Computed values

formula	symmetry	system	method	remark	E − E_ref per 11-atom cell (ref. = spin state with local moments up to 0.17 μB and a summed moment of 0.36 μB) [eV]
hexagonal tantalum nitride (TaN)	P-6m2, No. 187	freestanding 0.72-nm-thick (0001)-oriented thin film, 5 atomic layers, both faces Ta-terminated, with 6.7 F atoms/nm² adsorbed in an ordered layer on the top face, in a competing nonmagnetic state	DFT (r2SCAN)	functionals differ widely on its moments; not relaxed again in its lowest spin state; the magnetic state may be spurious	0.006